DFT results

r2SCAN+rVV10 gives V_{Ge}^× in SnAl2Sr3Ge in #44 (pure-element reservoirs, 35-atom supercell) (remark: doubtful: it includes the strain energy of another functional's geometry) a formation energy of 2.82 eV.
PET-MAD-S 1.6 (machine-learned potential) gives V_{As}^× (site 2 of 4) in Ga6NPAs4 in #8 (pure-element reservoirs, 36-atom supercell) a formation energy of 2.57 eV.
r2SCAN+D3(BJ)-ATM+SOC gives V_{Nb}^× in NbSi7C8 in #115 (pure-element reservoirs, 64-atom supercell) a formation energy of 2.47 eV.
DFT-PBEsol gives V_{Sb}^× (site 2 of 4) in Sb4SeTe5 in #44 (pure-element reservoirs, 30-atom supercell) a formation energy of -0.35 eV.
DFT-r2SCAN predicts that a neutral Ni-on-Cu antisite in Co2NiCuAl4 in P4/mmm (32-atom cell, from the pure elements) (remark: doubtful: it includes the strain energy of another functional's geometry) has a formation energy of -0.97 eV.
MS0 gives a neutral Sb vacancy in NaLi2Sb in Fm-3m (32-atom cell, from the pure elements) (remark: doubtful: the cell isn't fully relaxed) a formation energy of 3.94 eV.
DFT-HSE06 predicts that a neutral Fe vacancy in Fe2PtNi in I4/mmm (32-atom cell, from the pure elements) (remark: doubtful: it includes the strain energy of another functional's geometry) has a formation energy of 1.19 eV.
DFT-r2SCAN gives S_{i}^× in Au4Tl2S3 in #59 (pure-element reservoirs, 36-atom supercell) a formation energy of 0.86 eV.